First-principles data

GGA-PBE run on wurtzite zinc telluride (P6_3mc), V_Te[0] center, Zn-rich limit, 36-atom supercell (remark: doubtful: it includes the strain energy of another functional's geometry) finished: E_f = 1.8 eV
GGA-PBE run on NbTaP2 (Imm2) finished: polycrystalline shear modulus in the Voigt-Reuss-Hill approximation = 112.8 GPa, VRH Young's modulus = 284.3 GPa
r²SCAN run on GeSi15 (Amm2), V_Si[0] center (site 3 of 8), Si-rich limit, 32-atom supercell finished: E_f = 3.5 eV
GGA-PBE run on TiHfSi2 (P2_1/m), V_Ti[0] center, 32-atom simulation cell finished: average outward displacement of the defect's nearest neighbors = -0.062 angstrom, largest host-atom relaxation distance = 0.110 angstrom
PBE+D3(BJ) run on wurtzite magnesium telluride, (10-10) surface, t_film = 8.0 Å finished: electron affinity = 3.3 eV
LDA run on Cr2Te3 (R-3) finished: cell length a = 6.641 angstrom, c-axis length = 17.17 angstrom
r²SCAN run on Ga5PAs2Sb2 (Imm2) (remark: doubtful: so small a gap may close between the k-points) finished: calculated band gap = 0.1 eV
vdW-DF run on In2GaAl3As6 (C2/m), (100) surface, 13.6 Å film finished: electronic DOS in a window of about ±0.2 eV centered on the Fermi energy = 0.281 states/eV per atom